{"compound": "Ru(0001) slab with an ordered (2×2) overlayer of O adatoms in threefold hcp positions (¼ monolayer)", "system": "surface Ru atom (bonded to O and 9 Ru, and to Zr of the adsorbate; 1.2 Å below the adsorbate-free surface's top heavy atom) beside intact adsorbed ZrCl4, coverage 0.99 per nm²", "method": "r2SCAN+rVV10", "internuclear distance of the ruthenium-oxygen bond [angstrom]": 2.14, "min. Ru-Ru bond distance [angstrom]": 2.53, "longest Ru–Ru bond length [angstrom]": 2.77, "d(Ru–Zr_ads) [angstrom]": 2.74}
{"compound": "antipolar orthorhombic (Pbca) Hf0.5Zr0.5O2 with Ge on 3.12% of cation sites and uncompensated O vacancies on 1.56% of O sites", "system": "stress-free, one quasi-random Zr16Hf15GeO63 cell", "method": "DFT (r2SCAN)", "remark": "not checked against measurements", "smallest pseudocubic lattice constant [angstrom]": 5.022, "intermediate pseudocubic lattice parameter [angstrom]": 5.095, "longest pseudocubic lattice parameter [angstrom]": 5.259}
{"compound": "bare tungsten(110)", "system": "(dimethylamino)dimethyl(octyl)silane adsorbed, 1.48 nm² cell", "method": "transition-state theory on r2SCAN+rVV10", "remark": "crowded by its periodic images", "E_a(molecular desorption, 250 °C) in the Arrhenius rate law [eV]": 2.29, "log10(A_des / s⁻¹) for molecular desorption at 250 °C": 21.6, "log10 of the first-order rate constant for molecular desorption in s⁻¹ at 150 °C": -5.8, "log10 of the first-order rate constant for molecular desorption in s⁻¹ at 250 °C": -0.5, "log10 of the first-order rate constant for molecular desorption in s⁻¹ at 350 °C": 3.0, "log10 of the first-order rate constant for molecular desorption in s⁻¹ at 450 °C": 5.5}
{"compound": "SF6 adsorbed on fluorinated monoclinic HfO2(001) with 7.6 bridging F per nm²", "system": "coverage 0.95 per nm², intact", "method": "r2SCAN+rVV10", "remark": "one of several forms of this termination; the surface is metastable, as it has a lower form", "deformation energy of the surface [eV]": 0.03, "distortion energy of the adsorbate, E_dist,ads [eV]": 0.03, "adsorbate-slab interaction energy, excluding deformation energies [eV]": -0.49, "nonlocal correlation contribution to the adsorption energy (dispersion) [eV]": -0.28}
{"compound": "elementary step CCHC* + * → CHC* + C* on Ni(111)", "method": "optB88-vdW//rev-vdW-DF2", "remark": "the same calculation in rev-vdW-DF2 missed its lab check", "barrier height from the adsorbed reactant to the transition state [eV]": 1.28}
{"compound": "gas-phase reaction W(CH3)6 → W(CH2)(CH3)4 + CH4", "method": "CCSD(T)//PBE0-D3(BJ)", "remark": "not checked against measurements; a species has a lower, rearranged form", "reaction enthalpy at 298 K [kJ mol⁻¹]": -18.5}
{"compound": "γ2′-AuCd", "system": "(110) top surface, current in that plane and perpendicular to [001], single crystal with fully diffuse surfaces", "method": "r2SCAN + a Boltzmann size-effect model", "remark": "not checked against measurements; its bulk resistivity comes from a calculation that missed its lab check", "ρ(295 K) of a square wire, w = h = 5 nm [μΩ-cm]": 23.1, "ρ(295 K) of a square wire, w = h = 10 nm [μΩ-cm]": 15.2, "ρ(295 K) of a square wire, w = h = 20 nm [μΩ-cm]": 11.1}
{"compound": "model 2 of the a-SiO2/a-InGaZnO4 interface with a nearby O vacancy and added H", "system": "1.2 Å into the amorphous InGaZnO4 from interface 1", "method": "DFT (r2SCAN)", "remark": "one site in one model; the defect moves or rebonds away from this site; a nearby site is lower; a lower structure may be missing; the passivant doesn't stay bonded at the defect; an unsure charge correction; its depth differs with its charge; not checked against measurements", "energy required to remove the H atom to a free atom, with the Fermi level at the VBM of amorphous InGaZnO4 [eV]": 5.95, "E_b(H) at E_F = midgap of a-InGaZnO4 (vs. free H atom, E_b > 0 means bound) [eV]": 5.19, "dissociation energy for release of a free H atom, E_F = E_CBM of a-InGaZnO4 [eV]": 4.44}
{"compound": "the reaction Ir(acac)3(g) + 3/2 BH3(g) → Ir(s) + 3/2 BH2OC(CH3)(CHC(CH3)(O))(g) + 3/2 Hacac(g)", "system": "Hacac: acetylacetone (enol), acac: acetylacetonate", "method": "ωB97M-V with measured sublimation enthalpies", "remark": "this method missed its lab check", "ΔH_rxn(298 K) [eV]": -3.66}
{"compound": "intermediate in the aqueous cleavage of the Si-O bond of Si(CH2Cl)(OH)2-OSiH3 (a cluster model of a low-k film or a silane's monolayer) by F⁻", "system": "3 further explicit waters, etchant at 1 mol/L, associative path; at this point: adduct", "method": "ωB97M-V/SMD//B3LYP-D4", "Wiberg bond order between the central Si and the leaving O": 0.54, "partial charge on the central Si from IAO population analysis [e]": 1.82, "q_IAO(leaving O) [e]": -1.02, "bond order (Wiberg) of the new Si–F linkage": 0.44}
{"compound": "gaseous HF⁺", "system": "doublet, cation of: hydrogen fluoride", "method": "ωB97X-D3(BJ)", "internuclear separation R(F–H) [angstrom]": 1.012}
{"compound": "clean (110) surface of Mo", "system": "reaction GaMe3 → GaMe2* + Me* (dissociative adsorption), 1.12 nm² cell", "method": "transition-state theory on rev-vdW-DF2//r2SCAN+rVV10", "remark": "r2SCAN+rVV10 missed its lab check on barriers", "log₁₀ of the first-order rate constant for reaction from the adsorbed state, in s⁻¹, at 100 °C": 11.8}